Crystal  Symmetry  Case  Functional  Calculated band gap [eV]  measured
Cu$_{2}$O  Pn$\bar{3}$m  at a pressure of 2 GPa  r2SCAN meta-GGA  0.80  Cu2O (Pn-3m) at ambient pressure: band gap = 2.1 eV (298 K)
MgTaNbO6  P-421m  -3.6% biaxial strain in the (001) plane, other dimensions held  PBE0@PBE  5.31  -
CsTaS$_{3}$  P6$_{3}$mc  (0001)-plane biaxial strain: -2%  DFT (PBEsol)  0.22  -
HfMo2N3  C2/m  C2/m order with 33% unlike pairs  WC  0.00  -
Rb6AuCuO2  P-6m2  -  GLLB-SC  3.47  -
ZnIn$_{2}$Se$_{4}$  Aem2  -  PBE+D3  1.03  ZnIn2Se4 (defect chalcopyrite, I-4): band gap = 1.82 eV (photoelectric)
hexagonal FeTe  P63/mmc  -0.5% uniaxial strain along [0001]  DFT (PBEsol)  0.00  -
Ti$_{2}$ZrMoC$_{4}$  C2/m  -1.5% biaxial strain in (001), no Poisson relaxation  DFT (PBE)  0.00  -
In2GaAlP4  R3m  +2.4% uniaxial strain along [11-20]  TPSS  0.82  unstrained Al0.25Ga0.25In0.5P (alloy, F-43m): band gap = 2.25 eV (disordered alloy, at direct-indirect crossover composition)
Li$_{2}$GeWO$_{6}$  R$\bar{3}$  (10$\bar{1}$0)-plane biaxial strain: +1.2%  HSE06@PBE  4.14  -
ordered Pt$_{2}$Ge$_{0.5}$Si$_{0.5}$  C2/m  -  DFT (PBE)  0.00  -
BO2N  -  sheet, -1% uniaxial strain in its plane, at right angles to a shortest lattice vector  PBE0@PBE  3.14  -